First-principles data

At the r2SCAN+rVV10 level, a ruthenium aluminide (100) (Pm-3m)/MgMoN2(10-12) (P6_3/mmc) junction shows a shortest distance across of 2.01 Å and an interface dipole of -0.106 eV.